At the r2SCAN+D3(BJ) level, C$_{3}$H$_{20}$N$_{4}$Se$_{10}$ (space group Fmm2) shows a CBM effective mass of 1.00 m0.
At the r2SCAN+rVV10 level, Zn$_{2}$HgP$_{6}$F$_{6}$ (space group C2/m) shows a CBM effective mass of 0.33 m0.
According to GLLB-SC, Se$_{2}$S (space group P2$_{1}$) (2 GPa) has a CBM effective mass of 0.37 m0.
According to rVV10, C$_{10}$H$_{12}$N$_{2}$ (space group P2$_{1}$/c) (1.5 GPa) has a CBM effective mass of 1.26 m0.